DFT results

Ga2MnMg6 [P-62m], (10-10) surface, 6.9 Å film by vdW-DF-cx (remark: not the ground state) -> magnetic moment per atom 0.41 μB/atom
NiAs-type CoSb [P63/mmc], (11-20) surface, 3.8 Å film by r2SCAN+SOC -> magnetic moment per atom 0.39 μB/atom
Heusler InCu2Gd by DFT-r2SCAN -> magnetic moment per atom 1.77 μB/atom
Hf3V2S10 [C2/m], sheet, 2 layers by r2SCAN+D3(BJ) -> magnetic moment per atom 0.13 μB/atom